Simulation summary

r2SCAN with HSE06 band edges predicts that a tantalum-on-calcium antisite (Ta_Ca) in monoclinic Ca4Ta2O9 in No. 14 (Wyck. 2d, x/a = 0.5, y/b = 0, z/c = 0.5) (remark: further charges may be stable) has an emission bandwidth at 300 K for hole capture by a center of charge +2 of 0.61 eV. r2SCAN with HSE06 band edges predicts that interstitial oxygen (O_i) in monoclinic Na2BeB2O5 in No. 15 has a number of unpaired electrons per defect of charge +1 of 1, a number of unpaired electrons per defect of charge 0 of 0.00, a number of unpaired electrons per defect of charge -1 of 1 and a number of unpaired electrons per defect of charge -2 of 0.00.